Calculated properties

W(CH3C(CH2)(CH3)N)((CH3)3CN)(N(CH3)2)2 adsorbed on W(110) / rev-vdW-DF2 / shortest bond from adsorbate W to surface W 2.68 Å / shortest bond from adsorbate C to surface W 2.29 Å / shortest bond from adsorbate H to surface W 2.10 Å / shortest bond from adsorbate N to surface W 1.98 Å / C-H bond length within the adsorbate 1.15 Å / longest C-C bond length within the adsorbate 1.55 Å